Calculated properties

Formula	Space group	Case	Method	Remark	Result
CaMg2S3	C2/m	-	DFT (PBEsol)	-	mean clamped-ion dielectric constant 5.489; orientationally averaged refractive index in the long-wavelength limit 2.343
cubic cesium silver bismuth bromide	-	+2.4% (001) biaxial strain	DFT (PBEsol)	-	mean clamped-ion dielectric constant 5.278; orientationally averaged refractive index in the long-wavelength limit 2.297; double refraction (ne − no) 0.072
Ac2HfN2S2	I4/mmm	-	DFT (PBEsol)	doubtful	mean clamped-ion dielectric constant 8.719; orientationally averaged refractive index in the long-wavelength limit 2.953
Cs2Na2HgSb2	#166	-	DFT (PBEsol)	doubtful	mean clamped-ion dielectric constant 6.120; orientationally averaged refractive index in the long-wavelength limit 2.474
RbTe	Pbam	-	DFT (PBEsol)	doubtful	mean clamped-ion dielectric constant 6.857; orientationally averaged refractive index in the long-wavelength limit 2.619
Na4HgP2	#166	-	DFT (PBEsol)	doubtful	mean clamped-ion dielectric constant 6.082; orientationally averaged refractive index in the long-wavelength limit 2.466
Pb2Hg3Te5	#119	-	DFT (PBEsol)	doubtful	mean clamped-ion dielectric constant 13.65; orientationally averaged refractive index in the long-wavelength limit 3.695
lithium orthotellurate	#148	-	DFT-LDA	-	mean clamped-ion dielectric constant 2.841; orientationally averaged refractive index in the long-wavelength limit 1.685; double refraction (ne − no) -0.022